DFT results

Q: What does DFT-LDA give for MnNF [#31] (under 4 GPa)?
A: The density of states N(E) averaged over approximately E_F ± 0.2 eV is 0.495 states/eV per atom and the largest local spin magnetic moment μ_spin is 1.780 Bohr magnetons.

Q: What does OFR2 give for PdPt2Se6 [#162] (P-31m site ordering, fraction of unlike pairs = 67%)?
A: The density of states N(E) averaged over approximately E_F ± 0.4 eV is 0.293 states/eV per atom.

Task: estimate the DFT (PBEsol) result for AlInPSb [#17].
Answer: electron band mass 0.08 m₀

Q: What does rev-vdW-DF2 give for AlBNSb [P3m1]?
A: The cell volume per atom is 15 Å³ per atom.

Q: What does mBEEF give for Pd2SrAsP3 [#44] ((010) in-plane biaxial strain of +0.8%)?
A: The cell volume per atom is 20 Å³ per atom.

Q: What does DFT (PBEsol) give for In5CuCo4 [#123]?
A: The density of states N(E) averaged over approximately E_F ± 0.2 eV is 0.559 states/eV per atom, the spin polarization near the Fermi level is 19.43 % and the largest local spin magnetic moment μ_spin is 0.543 Bohr magnetons.

Q: What does PBEsol+DMFT give for Cu3MoS4 [#215]?
A: The largest lasting magnetic moment of any d shell in the paramagnetic regime is 0.660 Bohr magnetons, the highest instantaneous on-site magnetic moment of the d electrons is 1.807 Bohr magnetons and the quasi-particle mass in units of the bare band mass is 1.389.

Q: What does HSEsol+SOC give for Ba5Ga5Sn [P-6m2] (+2.4% biaxial strain in the (0001) plane)?
A: The calculated band gap is 0.0 eV.

Task: estimate the HSE06+D3 result for SiHBr3 [#173] (under 8 GPa).
Answer: lowest optical phonon frequency at Γ (imaginary shown as negative) 72.61 cm-1

Q: What does DFT (PBEsol) give for L12 GaFe3 [#221] (-2.25% strain along [111], no Poisson relaxation)?
A: The magnetic moment is 1.7 μ_B/atom.

Task: estimate the HSE06 hybrid DFT result for InFeY [#12] (under 8 GPa) (remark: doubtful: it relaxed to a cell whose proportions differ from the given one's by over 8%).
Answer: calculated band gap 0.0 eV

Task: estimate the r2SCAN meta-GGA result for CuNiO2 [C2/m] (spins parallel).
Answer: magnetic moment 0.2 μ_B/atom

Task: estimate the PET-OMat-S (machine-learned potential) result for VSnS4 [I-4].
Answer: Voigt–Reuss–Hill shear modulus 6.41 GPa, polycrystalline Young's modulus (Hill) 15.58 GPa, elastic modulus C11 13.73 GPa, elastic modulus C12 1.59 GPa, elastic modulus C13 10.46 GPa and elastic modulus C33 27.25 GPa

Task: estimate the DFT (PBEsol) result for SnZrCa2S6 [#14] (biaxially strained by +1.6% in the (001) plane, cell otherwise fixed).
Answer: electron band mass 0.46 m₀

Task: estimate the r2SCAN+rVV10 result for GaBi2SbTe6 [#6] (fixed Bi2InSbTe6 cell).
Answer: mean nearest-neighbour (NN) spacing 2.850 Å and ⟨d_NN⟩ (Ga site, 6-fold coordination) 3.085 Å

Task: estimate the r2SCAN meta-GGA result for Pb3PdSr [#107].
Answer: enthalpy of formation -0.5 eV/atom